DFT results

| crystal | symmetry | system | theory | remark | result |
|---|---|---|---|---|---|
| Mg3Y3AgCuZn | P-6, hexagonal | V_Y× defect, simulation box of 27 atoms | hybrid DFT (HSE06) | - | D(E) averaged from about 0.4 eV below to about 0.4 eV above EF 0.673 states/eV per atom |
| Hf5Ru4In | P4/mmm, tetragonal | - | PET-OMat-S (machine-learned potential) | - | bulk modulus B 143 GPa |
| ordered Mg0.4Cd0.6S(1 0 0) slab | I-4m2, tetragonal | 8.2 Å slab | DFT (r2SCAN) | - | electron affinity (EA) 3.78 eV |
| B2NP | P-4m2 | - | DFT (LDA) | - | calculated largest gap near EF 1.192 eV; calculated gap between the highest occupied and lowest unoccupied levels 1.192 eV |
| La2Ir3PdAl4 | P-4m2, tetragonal | Pd_La× defect, vs. pure elements, 40 atoms/cell | OFR2 | doubtful: it includes the strain energy of another functional's geometry | formation enthalpy 2.79 eV |
| Sr4FeSbO8 | Cmmm | - | hybrid DFT (HSE06) | not the ground state | calculated largest gap near EF 3.225 eV; calculated gap between the highest occupied and lowest unoccupied levels 3.225 eV; highest spin moment of any atom 4.157 μ_B |
| AlGaS2F2 | Pm | - | r2SCAN+D3(BJ) | - | me* 0.33 mₑ |
| Sr3IrC3P2N | Pm, monoclinic | - | DFT (r2SCAN) | - | lattice constant a 9.243 Å; length of lattice vector b 5.655 Å; unit cell dimension c 9.314 Å; mass density 4.341 g/cm3; average nearest-neighbour interatomic distance 1.928 Å; cell angle beta (conventional cell) 117.0 deg |
| Na3LiC2O6 | P-6m2 | - | SevenNet-l3i5+D3(BJ) (machine-learned potential) | - | heat of formation -1.76 eV atom⁻¹ |
| Zr8Cr3Pt | C222, orthorhombic | - | DFT (r2SCAN) | doubtful: it includes the strain energy of another functional's geometry | heat of formation -0.02 eV atom⁻¹ |
| Na2BiSbTe4 | P2/m, monoclinic | Ti_Sb defect, 1 of 4 replaced | DD-RSH-CAM | doubtful: the step to a band edge, which was taken from another method's bands, may not hold here | calculated largest gap near EF 1.515 eV; calculated gap between the highest occupied and lowest unoccupied levels 1.515 eV |
| Pt4Pd4Bi(1 1 0) slab | I4/mmm, tetragonal | 12.0 Å slab | PET-MAD-S 1.6 (machine-learned potential) | - | specific surface energy 1.94 J/m^2 |